Formula; Symmetry; Functional; Remark; E_form [eV/atom]
BaAl2SnO6; R32; PBE; doubtful: it includes the strain energy of another functional's geometry; -2.24
GaAl4PAs4; R3m; PBEsol; doubtful: it includes the strain energy of another functional's geometry; -0.43